Calculated properties

Compound & Symmetry & System & Theory & Distance between P and its nearest neighbor As in the 0 charge state [Å] & off-centre displacement of the P atom at charge 0 [Å] \\
\hline
AlAs$_{8}$Ga$_{7}$ & F$\bar{4}$3m & substitutional P impurity at the Ga site (P$_\text{Ga}$), an ordered alloy, on the 4a site with 4 As neighbours at a mean 2.46 Å & r2SCAN & 2.45 & 0.18 \\